DFT results

[PET-OMat-S (machine-learned potential)] NaCl-type lanthanum monoantimonide, -3% biaxial strain in the (001) plane, other dimensions held: energy relative to the unstrained cell = 29.90 meV/atom, mean in-plane stress, positive in tension = -4.967 GPa
[DFT-PBEsol] zinc-blende ZnS in F-43m: bulk modulus = 80 GPa; vs experimental value: bulk modulus = 76.5 GPa (sphalerite, isothermal)
[PET-OMAD-S+D3(BJ) (machine-learned potential)] ordered In0.5Al0.5N in R3m, rhombohedral, -1.5% biaxial strain in the (0001) plane: energy relative to the unstrained cell = 6.047 meV/atom, mean in-plane stress, positive in tension = -5.221 GPa
[DFT-PBEsol] cubic perovskite potassium calcium trifluoride: volume = 17.1 Å³/atom